When an O vacancy with added H and OH near the interface of HfO2/SiO2 on Si(001) (in amorphous SiO2, 0.1 Å from interface 1, where the upper (001) face of Si meets SiO2) is calculated with TASK (remark: one site in one model; one charge is only metastable; a lower structure may be missing; the same calculation in HSE06 missed its lab check), the transition level above valence band of Si (+2/+1) is -0.04 eV, the transition level above valence band of Si (+2/0) is -0.55 eV and the transition level above valence band of Si (+1/0) is -1.06 eV. When polar orthorhombic (Pca21) Hf0.75Zr0.25O2 with Ca on 6.25% of the cation sites and compensating vacancies on 3.12% of the O sites (zero stress, single Hf23Zr7Ca2O62 SQS, single domain, axis 1 ∥ long axis, axis 3 ∥ P (fluorite reference)) is calculated with r2SCAN (remark: not checked against measurements), the elastic constant C44 is 86 GPa, the elastic constant C55 is 76 GPa and the elastic constant C66 is 108 GPa. We ran PBE0-D3(BJ)/SMD//B3LYP-D4 on the aqueous-phase reaction between HOCl and SiH(SiH3)(OSiH3)2 forming HCl and Si(OH)(SiH3)(OSiH3)2 (pure water as a continuum only, non-dissociated solutes at 1 mol/L) (remark: checked against only a few measurements) and found that its Gibbs energy of reaction at 25 °C is -358.4 kJ/mol. We ran ωB97M-V//r2SCAN+rVV10 on the reaction HfH2* + 2 F* → Hf vacancy + HfH2F2(g) at a top Hf atom (originally bonded to 6 F) on HfF4(-111) (1.78 nm² cell) (remark: not checked against measurements) and found that its desorption energy of the etch product is 3.00 eV. We ran r2SCAN molecular dynamics on one impact of a neutral 25 eV Xe atom on amorphous SiO2 grafted with 4.1 Si-CH3 per nm² (normally incident, straight-line path 0.98 Å from one H at a height of 1.2 Å above the top and 1.54 Å from a second H at a height of 1.4 Å above the top, Ts = 0 K, depth positive into the host from its highest atom, negative above) (remark: the total energy wasn't well conserved; one trajectory, not a mean; a learned potential made the glass) and found that its kinetic energy of the projectile (at 77.5 fs) is 8.87 eV, its kinetic energy of the projectile (at 226.7 fs) is 3.95 eV, its kinetic energy of the projectile (at 437.9 fs) is 1.23 eV, its kinetic energy of the projectile (at 639.8 fs) is 0.79 eV and its kinetic energy of the projectile (at 882.4 fs) is 0.90 eV. We ran r2SCAN+rVV10//rev-vdW-DF2 on SiH3* on Si-terminated RhSi(011) (MnP prototype, b < a < c) at a preadsorbed Si coverage of 15.2 nm⁻² (1.58 nm² surface supercell) (remark: the same calculation in rev-vdW-DF2 missed its lab check on clean surfaces; an adsorbed state may be short-lived) and found that its change in adsorption energy from the clean surface (positive if weaker) is 0.45 eV. We ran HSE06 (relaxed in HSE06) on substitutional Cl at the O site in amorphous Ga2O3 (on a threefold-coordinated O site with Ga neighbors at 1.83, 1.91 and 1.92 Å in the pristine host) (remark: a learned potential made the glass; not checked against measurements; one site in one model; may include the glass's own relaxation) and found that its Fermi level, counted upwards from the conduction band minimum, at which the ion takes two electrons and parts into a neutral O vacancy and a distant ion (charge +1) is -0.28 eV. We ran LAK on r2SCAN geometries on Na-doped ZnTe (F-43m, 5.6×10²⁰ cm⁻³, 3.12% of Zn sites substituted) (neutral dopants in a periodic supercell, lattice constants fixed at the undoped r2SCAN+rVV10 values, without SOC) (remark: not checked against measurements) and found that its shift of the valence band edge on doping (aligned at the host's cores) is 0.070 eV, its spectral weight kept by the valence band edge is 95 %, its share of the valence band edge on Na is 0.1 %, its shift of the conduction band edge on doping (aligned at the host's cores) is 0.050 eV, its spectral weight kept by the conduction band edge is 90 % and its share of the conduction band edge on Na is 0.0 %. When zinc diffusion by exchange with a vacancy in Zr (zirconium) (space group P6_3/mmc, no. 194) (Zr-site substitutional–vacancy pair, vacancy also on the Zr site) is calculated with r2SCAN (remark: not checked against measurements), the migration barrier (within the (001) plane) is 0.90 eV, the upper bound on the migration barrier (in all three dimensions) is 1.00 eV, the top of the highest hop in which the guest moves (above the lowest guest-vacancy pair) is 0.90 eV and the solute-vacancy binding energy (positive if they attract) is 0.04 eV. When O trapped at a vacancy of Ta in Ta4N5 (space group I4/m) is calculated with RPBE on rescaled r2SCAN geometries (remark: not checked against measurements), the log10 of the vacancies per host atom needed to trap half of the O (100 °C) is -13.0, the log10 of the vacancies per host atom needed to trap half of the O (400 °C) is -7.4 and the log10 of the vacancies per host atom needed to trap half of the O (800 °C) is -4.8. We ran r2SCAN molecular dynamics on the recoil ejection of RuH from the surface of Ru(0001), with a full layer of H in fcc hollows (kick along the outward normal to the group RuH as a whole with ligands that it shared with its neighbours, which has 9 Ru-Ru, 2 Ru-H and 2 H-Ru bonds to the surface and whose Ru lies 1.04 Å below the highest atom, 1.01 nm² cell at 0 K, one trajectory after a recoil of 8.631 eV, the departing fragment being the kicked atoms with any ligands that hung on them, less any that have broken away) and found that its force pulling the departing fragment back (at 13.99 fs) is 3.07 eV/Å, its force pulling the departing fragment back (at 27.19 fs) is 2.32 eV/Å, its force pulling the departing fragment back (at 42.59 fs) is 2.32 eV/Å, its force pulling the departing fragment back (at 59.77 fs) is 2.62 eV/Å, its force pulling the departing fragment back (at 79.57 fs) is 3.00 eV/Å and its force pulling the departing fragment back (at 105.97 fs) is 2.00 eV/Å. When Ge(OH)3-SiH3 Ge-Si bond oxidation by peracetic acid (PAA) with HF in water, cluster model of SiGe (stepwise oxidation mechanism, with 3 additional explicit waters, etchant as a preformed complex at 1 M) is calculated with r2SCAN-D4/SMD//B3LYP-D4 (remark: this method missed its lab check), the Gibbs energy of the fourth transition state relative to the separated reactants (Ge-Si breaks, 25 °C) is 43.3 kJ/mol, the Gibbs energy of the fourth intermediate relative to the separated reactants (with the bond broken and nothing in its place, 25 °C) is -16.6 kJ/mol, the Gibbs energy of the fifth intermediate relative to the separated reactants (with the bond broken and nothing in its place, 25 °C) is -8.5 kJ/mol, the Gibbs energy of the sixth intermediate relative to the separated reactants (with the bond broken and nothing in its place, 25 °C) is -10.5 kJ/mol, the Gibbs energy of the seventh intermediate relative to the separated reactants (with the bond broken and nothing in its place, 25 °C) is 5.6 kJ/mol and the Gibbs energy of the eighth intermediate relative to the separated reactants (with the bond broken and nothing in its place, 25 °C) is -0.3 kJ/mol. When a surface Si atom (bonded to O and 2 Si, and to O of the adsorbate; 1.4 Å below the adsorbate-free surface's top heavy atom) beside reacted HCHO (inserted into a surface Si-Si bond) on OH- and H-passivated Si(100)-2×1 (one of each per dimer, OH lining one side of the row and H the other) (adsorption density 0.85 nm⁻²) is calculated with r2SCAN+rVV10 (remark: the surface is metastable, as it has a lower form; other products may be lower), the bond length Si-O is 1.65 Å, the shortest bond length Si-Si is 2.34 Å, the longest bond length Si-Si is 2.37 Å and the bond length Si-O (to the adsorbate) is 1.64 Å. We ran HISS on In on P's site near the interface of Al2O3 on In-terminated InP(001) (1.1 Å into the InP from interface 2, the lower cation-terminated (001) face of InP against Al2O3, at a site bonded to 4 In) (remark: one site in one model; a metastable level in HSE06; includes a wider rearrangement of the stack; the same calculation in HSE06 missed its lab check) and found that its transition level above valence band of InP (+4/+3) is 0.19 eV, its transition level above valence band of InP (+3/+2) is 0.20 eV, its transition level above valence band of InP (+2/+1) is 1.27 eV and its transition level above valence band of InP (+1/0) is 0.93 eV. When the metal with the most spin at an O vacancy holding one H (charge 0; with one electron trapped on metals) in a-InGaZnO4 at a low density of 5.24 g/cm³ is calculated with HSE06 on r2SCAN geometries (remark: not checked against measurements; a learned potential made the glass; this method's Ga and In couplings were 30 to 70% too small in two measured radicals; the isotropic part lacks core polarization; such forms are almost never the stable ones; some sites may ionize in a larger cell; some sites have a separate and much higher structure than the next lower charge's), the isotropic ¹¹⁵In hyperfine coupling (mean over 16 sites where that is In) is 5527 MHz, the isotropic ¹¹⁵In hyperfine coupling (lowest of 16 sites where that is In) is 2823 MHz, the isotropic ¹¹⁵In hyperfine coupling (highest of 16 sites where that is In) is 7353 MHz, the scatter (1σ) of the isotropic ¹¹⁵In hyperfine coupling (over 16 sites where that is In) is 1502 MHz, the isotropic ¹¹⁵In hyperfine coupling (mean over the 7 sites where it's bonded to 3 O) is 6322 MHz and the isotropic ¹¹⁵In hyperfine coupling (mean over the 9 sites where it's bonded to 4 O) is 4910 MHz. When a C atom (bonded to 3 H and C; one of 4 alike) of intact adsorbed Hf(NEtMe)4 on bare W(110) slab (adsorption density 0.67 nm⁻²) is calculated with r2SCAN ΔSCF on r2SCAN+rVV10 geometries (remark: its lab check passed, but had no case like this; the hole is probably overscreened in this small cell; a charge-transfer final state, so the main line may lie higher), the core-level C 1s binding energy (from the Fermi level, calibrated to one measured line) is 285.39 eV.